compound, space group, theory, mixing energy relative to BiSb3Te6 and InSb3Te6 in the R3m structure [meV/atom]
BiInSb6Te12, Pm, rev-vdW-DF2, 1.681